{"compound": "freestanding Hf₀.₅Zr₀.₅O₂ membrane with (001) faces and 6 cation layers, derived from the polar oIII polymorph (Pca2_1)", "system": "polar axis c, Hf and Zr in alternate planes, 1×2 cell, with 2 × (OH⁻ added on the positive face and H⁺ added on the negative face), doped with 1 N for O and 1 F for O per 53 Å² cell, dopants in the outermost cation layer at the polarization's negative face", "method": "r2SCAN+rVV10", "remark": "not checked against measurements; sensitive to the arrangement of H; the k-mesh can miss a band edge", "ionisation energy (polarization's positive face) [eV]": 6.88, "ionisation energy (polarization's negative face) [eV]": 6.76, "electron affinity (polarization's positive face) [eV]": 2.67, "electron affinity (polarization's negative face) [eV]": 2.55, "theoretical band gap (counting any surface states) [eV]": 4.2}
{"compound": "a free-standing (010) film of 6 cation layers cut from non-polar orthorhombic (Pbcn) ZrO2", "system": "indexed on a 5.0 × 5.6 × 5.2 Å cell, with 1 H2O taken up on each face per 26 Å² cell", "method": "r2SCAN+rVV10", "remark": "not checked against measurements; the Pbcn crystal isn't quite a minimum; it may have no barrier to the lower form; sensitive to the arrangement of H; only metastable; the k-mesh can miss a band edge", "ionisation energy (mean of both faces) [eV]": 7.39, "electron affinity (mean of both faces) [eV]": 2.58, "theoretical band gap (counting any surface states) [eV]": 4.8}
{"compound": "substrate-free HfO₂ film 5 cation layers thick, cut parallel to the (111) plane of the non-polar Pbcn crystal", "system": "indices based on a 4.9 × 5.7 × 5.2 Å unit cell, -1.5% in-plane biaxial strain, no adsorbates", "method": "one-shot HSE06 on r2SCAN+rVV10 orbitals and geometries", "remark": "this method missed its lab check; it may have no barrier to the lower form; only metastable; the k-mesh can miss a band edge", "ionisation energy (from the bulk band edge, face with the higher vacuum level) [eV]": 8.43, "ionisation energy (from the bulk band edge, face with the lower vacuum level) [eV]": 8.29}